- O vacancy with added H and Cl near the interface of SiO2 on Si(001) (model 2), 0.8 Å on the silicon side of interface no. 1: hybrid DFT (HSE06) (remark: one site in one model; shallow levels aren't counted) q for all EF within the Si band gap 0.00 e